Simulation summary

At the r²SCAN+rVV10 level, a free-standing (110) film of 8 cation layers cut from monoclinic (P21/c) Hf0.5Zr0.5O2 (Hf and Zr in alternate planes, with 3 NH3 taken up on each face per 38 Å² cell) (remark: not checked against measurements; some molecules are loosely bound and turn easily; sensitive to the arrangement of H) shows an average Bader charge Q_B of oxygen with 3 neighbouring cations at the face where the vacuum level is lower of -1.31 e, a mean d(cation–OH) for OH bonded to 1 cation on the face with lower E_vac of 2.04 Å and a mean q_Bader of OH bound to 1 cation (face with lower E_vac) of -0.71 e.
At the GGA-PBEsol level, the band of the rock of CH3 bonded to C (mixed with the Si-O stretch of O bonded to Al and Si; the 2nd highest in wavenumber of 5 such; 3 modes per cell) at the reacting site after the step O-SiMe3* + [AlMe2(OiPr)]2 → O-Al2Me3(OiPr)2* + SiMe4 (earlier: SiMe3(NMe2) binds at O-H and loses NMe2 as HNMe2) on α-cristobalite SiO2(101) with 4.9 single silanols per nm² (1.6 nm² cell) (remark: not checked against measurements; the product may have lower forms; rough, from few k-points) shows an IR intensity per cell summed over both in-plane directions of 350 km/mol.
According to r²SCAN+rVV10//rev-vdW-DF2, the reaction Pt(CH3)2(cod)(g) + 29 H2O2(g) → Pt(s) + 10 CO2(g) + 38 H2O(g) (cod: 1,5-cyclooctadiene) (remark: this method missed its lab check, putting depositions too far uphill) has a ΔE_rxn (electronic) of -93.07 eV, a reaction free energy at 200 °C with each gas at 1 bar of -105.47 eV, a reaction free energy at 300 °C with each gas at 1 bar of -107.92 eV and a reaction free energy at 400 °C with each gas at 1 bar of -110.30 eV.
According to r²SCAN with half a core hole, an O atom (neighbours In at 2.14 Å (which has 6 O), In at 2.14 Å (5 O), Zn at 2.15 Å (5 O), In at 2.25 Å (6 O)) in a-In-Zn-O (cation ratio In:Zn = 5:1) (defect-free, quenched sample 6, 1 eV broadening, energy scale calibrated to ZnO's measured peak) (remark: such values missed their lab check; a learned potential made the glass) has an O K-edge absorption onset at a cross section of 0.25 Mb of 531.36 eV, a spectral centroid E_c of the oxygen K-edge absorption in the range 528 to 548 eV of 538.41 eV, an O K-edge XANES peak energy (peak 1 of 2) of 533.4 eV and an E_peak (O K-edge XAS, 2nd of 2 peaks) of 539.6 eV.
According to LAK + Landauer transport, substitutional W on Ni sites at the Σ3 (111)[1-10] STGB in CsCl-structured NiAl (7.04 solute atoms per nm²) (remark: the same calculation in r2SCAN missed its lab check on pure metals' clean boundaries; may not be converged) has a change in specific resistance relative to the clean grain boundary of -0.090 fΩ m², a specific resistance of 0.627 fΩ m², an average probability of electron reflection of 40.3 % and a ballistic Landauer conductance per unit area of 0.6428 ×10¹⁵ S/m².
At the GGA-PBEsol level, Fe (Im-3m) (in tension along [110], other stresses relaxed) (remark: not checked against measurements; functionals differ widely for this metal; in PBEsol an instability sets in before the peak) shows a nominal tensile strain at the stress maximum of 32.5 %.
According to r²SCAN ΔSCF on r²SCAN+rVV10 geometries, a C atom (in C11H10Co2O5; bonded to 2 C and 2 Co) of the adsorbed product of the step CCTBA → CO* + C11H10Co2O5* (CCTBA dissociates at its Co-C bond) on bare monoclinic HfO2(-111) (coverage 0.76 per nm²) (remark: not checked against measurements; the product may have lower forms) has a core-level C 1s binding-energy shift (relative to C bonded to 2 C and 2 Co in gaseous CCTBA) of -0.66 eV, an initial-state part of the C 1s shift (relative to C bonded to 2 C and 2 Co in gaseous CCTBA) of 0.31 eV and a final-state (screening) part of the C 1s shift (relative to C bonded to 2 C and 2 Co in gaseous CCTBA) of -0.97 eV.
According to r²SCAN+rVV10 on rev-vdW-DF2 geometries, an ordered monolayer of C6H6O (R-OH → RO* + ½ H2, R = phenyl) on pristine (111) facet of Ni (3.85 molecules per nm², 2 per cell) (remark: not checked against measurements; uncertain by about 0.2 μB; a ring has leant over, and binds through its carbons) has a change in slab spin moment due to the molecular overlayer (ferromagnetic state) of -0.7 μB per molecule.